| Crystal | Space group | Functional | Net moment [μB/atom] |
|---|---|---|---|
| tetragonal calcium hydride iodide | P4/nmm, tetragonal | r²SCAN+rVV10 | 0.0 |
| CaBiO2Br | I4mm | r²SCAN | 0.0 |
| orthorhombic thallium oxychloride | Aem2, orthorhombic | r²SCAN+rVV10 | 0.0 |
| tetragonal Na<sub>2</sub>CdS<sub>2</sub> | P-4m2, tetragonal | r²SCAN | 0.0 |
| rock salt thorium monosulfide | - | PBE | 0.0 |
| Na3YCl6 | R-3 | r²SCAN+rVV10 | 0.0 |
| M'-type lutetium tantalate | - | r²SCAN | 0.0 |
| tetragonal BaRu<sub>2</sub>SiAs | I4mm, tetragonal | r²SCAN | 0.0 |